DFT results

According to r2SCAN+D3(BJ), monoclinic C9H3I2NO2S [#15] has a mean distance from the I site to its first shell of neighbours of 2.100 Å.